- free pair of neutral hydrogen and krypton atoms, lowest electronic state found, head-on collision, vs. center-of-mass energy: scalar-relativistic MP2 (remark: not checked against measurements) distance of closest approach at 1 eV 1.783 Å, distance of closest approach at 3 eV 1.378 Å, distance of closest approach at 10 eV 0.989 Å, distance of closest approach at 30 eV 0.734 Å, distance of closest approach at 100 eV 0.4925 Å, distance of closest approach at 300 eV 0.3063 Å
- free pair of neutral antimony and thallium atoms, lowest electronic state found, head-on collision, vs. center-of-mass energy: scalar-relativistic MP2 (remark: not checked against measurements) distance of closest approach at 300 eV 1.039 Å